Calculated properties

Formula; Space group; System; Theory; Result
rhombohedral Mg2 O6 Si1 Sn1; R3, #146; keeping the Mg2GeSiO6 lattice; rigid-ion Morse (force field); lowest optical-branch frequency at the BZ center (negative for an imaginary mode) 213.3 cm^-1
rhombohedral LaFeCrO4 (lanthanum iron chromium oxide); R3m, #160; -; PET-OMat-S (machine-learned potential); lowest optical-branch frequency at the BZ center (negative for an imaginary mode) 93.59 cm^-1
cubic V3Si; -; -; LDA; lowest optical-branch frequency at the BZ center (negative for an imaginary mode) 146.1 cm^-1
Cu2AuAl; Fm-3m; at 7.5 GPa; PBEsol; lowest optical-branch frequency at the BZ center (negative for an imaginary mode) 173.9 cm^-1
Ge1 S1 Se1; -; two-dimensional crystal, +1.5% in-plane biaxial strain; MACE-MPA-0 (machine-learned potential); lowest optical-branch frequency at the BZ center (negative for an imaginary mode) 119.3 cm^-1
rhombohedral Al2 As1 Sb1; R3m, #160; +6.75% shear, axes [1-100] and [0001]; PBE; lowest optical-branch frequency at the BZ center (negative for an imaginary mode) 58.14 cm^-1
In2CO; P3m1; -; PBE; lowest optical-branch frequency at the BZ center (negative for an imaginary mode) 75.73 cm^-1
epsilon-InSe; -; -; LDA; lowest optical-branch frequency at the BZ center (negative for an imaginary mode) 25.12 cm^-1
tetragonal PbO; -; -; PET-MAD-S 1.6+D3(BJ) (machine-learned potential); lowest optical-branch frequency at the BZ center (negative for an imaginary mode) 85.36 cm^-1
matlockite-type BaFI; P4/nmm, #129; uniaxially strained by +0.8% along [100]; PBEsol; "lowest optical-branch frequency at the BZ center (negative for an imaginary mode) 65.74 cm^-1; mean high-frequency relative permittivity 3.899; static refractive index n(0) averaged over directions 1.975"
L21-TiNi2Al; -; -; r2SCAN; lowest optical-branch frequency at the BZ center (negative for an imaginary mode) 116.5 cm^-1
tetragonal CaPbSn2O6 (calcium lead tin oxide); P4/mmm, #123; -; PBE; lowest optical-branch frequency at the BZ center (negative for an imaginary mode) -131.5 cm^-1
trigonal PbCdTe2 (lead cadmium telluride); P3m1, #156; -; PET-OMAD-S (machine-learned potential); lowest optical-branch frequency at the BZ center (negative for an imaginary mode) 10.86 cm^-1
orthorhombic intermetallic W3Nb; Cmmm, #65; -; PBEsol; lowest optical-branch frequency at the BZ center (negative for an imaginary mode) 95.92 cm^-1
PbGeSi4N8; F-43m; -; PET-MAD-S 1.6+D3(BJ) (machine-learned potential); lowest optical-branch frequency at the BZ center (negative for an imaginary mode) 167.5 cm^-1
monoclinic Sc3AlO6 (scandium aluminum oxide); Cm, #8; -; SevenNet-0 (machine-learned potential); lowest optical-branch frequency at the BZ center (negative for an imaginary mode) 21.42 cm^-1
trigonal InGaAl2P4 (indium gallium aluminum phosphide); P3m1, #156; -; r2SCAN; lowest optical-branch frequency at the BZ center (negative for an imaginary mode) 57.54 cm^-1
orthorhombic ScInN2 (scandium indium nitride); Pmn21, #31; uniaxially strained by +2.4% along [001]; r2SCAN; "lowest optical-branch frequency at the BZ center (negative for an imaginary mode) 95.52 cm^-1; mean high-frequency relative permittivity 6.383; static refractive index n(0) averaged over directions 2.526"
cubic intermetallic Ir3Al; Pm-3m, #221; -; rev-vdW-DF2; lowest optical-branch frequency at the BZ center (negative for an imaginary mode) 90.03 cm^-1
rhombohedral Sc2YAlO6 (scandium yttrium aluminum oxide); R3, #146; -; MACE-MPA-0 (machine-learned potential); lowest optical-branch frequency at the BZ center (negative for an imaginary mode) 161.5 cm^-1
rhombohedral Sb; -; (0001) plane strained biaxially by -2%; PBEsol; lowest optical-branch frequency at the BZ center (negative for an imaginary mode) 104.1 cm^-1
rock-salt ZrN; Fm-3m, #225; uniaxially strained by +0.75% along [001]; PBEsol; lowest optical-branch frequency at the BZ center (negative for an imaginary mode) 480.1 cm^-1
tetragonal As1 Pd2 Sb1 Sr1; I4mm, #107; -; PET-MAD-S 1.6 (machine-learned potential); lowest optical-branch frequency at the BZ center (negative for an imaginary mode) -46.36 cm^-1
rhombohedral LaBiAl2O6 (lanthanum bismuth aluminum oxide); R32, #155; -; MACE-MPA-0+D3(BJ) (machine-learned potential); lowest optical-branch frequency at the BZ center (negative for an imaginary mode) -97.24 cm^-1